According to PET-OMat-S (machine-learned potential), L12 Pt3Ag(311) (space group Pm-3m, cubic) (5.9 Å film) has a surface energy of 1.6 J/m².
At the HSE06 level, Ba3Au(11-20) (space group R-3m, rhombohedral) (13.8 Å film) (remark: doubtful: it includes the strain energy of another functional's geometry) shows a surface energy of 0.4 J/m².
At the r2SCAN level, chalcopyrite BeGeN2(110) (7.4 Å film) shows a surface energy of 2.3 J/m².
According to PBEsol+D3, the (100) surface of Hg3SeTe2 (space group I-4m2) (4.5 Å film) (remark: doubtful: it includes the strain energy of another functional's geometry) has a surface energy of 0.3 J/m².
According to r2SCAN, the (010) surface of BaN3Cl (space group P21/m) (8.9 Å film) has a surface energy of 0.4 J/m².
At the PBEsol level, TiTa4Nb5(110) (space group P4/mmm, tetragonal) (9.3 Å film) shows a surface energy of 2.3 J/m².
According to r2SCAN, the (11-20) surface of RbLi2BiCl6 (space group R-3) (9.9 Å film) (remark: doubtful: the cell's symmetry or starting geometry may have kept it from a lower structure) has a surface energy of 0.2 J/m².
According to optB88-vdW, the (100) surface of Sr2MnO3F (space group P4/nmm) (3.8 Å film) (remark: not the ground state; doubtful: it includes the strain energy of another functional's geometry) has a surface energy of 1.0 J/m².